Simulation summary

At the hybrid DFT (HSE06) level, CuLaSe2 (R-3m, rhombohedral) shows a lowest optical phonon at the zone centre (negative if imaginary) of 60.25 cm⁻¹.
According to DFT (r2SCAN), PtCu3 (Pm-3m) (+2% uniaxial strain along [110]) has a lowest optical phonon at the zone centre (negative if imaginary) of 132.7 cm⁻¹.
According to PET-OMat-S+D3(BJ) (machine-learned potential), CdK2Se4Si (I-4, tetragonal) has a lowest optical phonon at the zone centre (negative if imaginary) of 33.21 cm⁻¹.
At the hybrid DFT (HSE06) level, CHfInSc2 (P4/mmm, tetragonal) shows a lowest optical phonon at the zone centre (negative if imaginary) of 126.0 cm⁻¹.
At the DFT (PBEsol) level, Bi2CdSi (I-42d, tetragonal) (uniaxially strained by +2% along [100], zero transverse strain) shows a lowest optical phonon at the zone centre (negative if imaginary) of 14.93 cm⁻¹.
At the HSE06+D3 level, Se2S (C2) shows a lowest optical phonon at the zone centre (negative if imaginary) of 85.24 cm⁻¹.
According to PET-OMat-S (machine-learned potential), CaGaLaPd (F-43m, cubic) has a lowest optical phonon at the zone centre (negative if imaginary) of 51.24 cm⁻¹.
According to r²SCAN+D3(BJ), HfSe2Te2Zr (Pm, monoclinic) has a lowest optical phonon at the zone centre (negative if imaginary) of 67.74 cm⁻¹.
At the hybrid DFT (HSE06) level, Be2Cd2STe3 (Pmm2) shows a lowest optical phonon at the zone centre (negative if imaginary) of 30.89 cm⁻¹.
At the DFT (r2SCAN) level, In2O3 (P63/mmc) (at 6 GPa) shows a lowest optical phonon at the zone centre (negative if imaginary) of 69.40 cm⁻¹.
According to DFT (r2SCAN), Sc4RuCo (I422) has a lowest optical phonon at the zone centre (negative if imaginary) of 79.40 cm⁻¹.
At the DFT (PBEsol) level, Hf4CN3 (Pmmm) shows a lowest optical phonon at the zone centre (negative if imaginary) of 109.3 cm⁻¹, an electron-phonon coupling constant λ of 0.561 and an electrons' mean free path at 300 K of 7.495 nm.